Crystal; Space group; System; Functional; Remark; Largest spin moment on one atom [μB]
Al2InBP4; Cm, #8; neutral P vacancy (site 3 of 4), 32-atom supercell; DFT (PBEsol); -; 0.121
VCa2O4 (010) surface; Pbam, #55; t_film = 9.2 Å; TASK; -; 1.133
AgCd2GaS4; Pmn21; Bi substituting for S (site 3 of 3), 1 in 16; optB86b-vdW; doubtful: differences from other cells or methods may come from unequal k-meshes, smearings or other settings; 0.279
LaCrS3; Pnma; (001) surface, 19.4 Å film; GAM; -; 3.247
CuPN2; I-42d, #122; Mo substituting for P, Mo doping level: 6.25%; HLE17; doubtful: differences from other cells or methods may come from unequal k-meshes, smearings or other settings; 0.975
RuZrBa2O6; Fm-3m, #225; -; HSE06 hybrid DFT; -; 1.550
CuMgNaF6 (11-20) surface; P312, #149; t_film = 7.7 Å; DFT (PBEsol); -; 1.108
H2MnPCO6; C2/m, #12; -; TM; -; 4.545